Calculations on zinc substituting for nickel (site 4 of 4) in Pd$_3$Ni$_7$ in No. 187 (Zn doping level: 14.3%) with DFT-PBEsol yield a lattice parameter along the a axis of 2.604 Å, a cell parameter along the c axis of 20.57 Å, an average distance from the impurity site to the 12 nearest atoms of 2.578 Å and a volume change per atom of 1.746 %. With DFT-PBEsol, we obtain for Zr$_{12}$C$_6$AsP$_2$Se$_3$ in No. 189 a ΔH$_f$ of -1.23 eV atom⁻¹. Calculations on a neutral boron-site vacancy (9-fold site) in Mn$_5$B$_3$ in No. 69 (32 atoms per supercell) with DFT (r2SCAN) yield an electronic density of states near the Fermi level (within about 0.4 eV) of 0.495 states/eV per atom, a degree of spin polarisation around E$_F$ of 19.07 %, a M$_{tot}$ per cell of 36.09 μB and a highest spin magnetic moment among all atomic sites of 2.521 μB. Calculations on zinc substituting for aluminum in Nb$_4$Al$_3$ in No. 65 (substituted fraction x = 1/12) with PET-OMAD-S (machine-learned potential) yield a substitutional energy of 0.34 eV.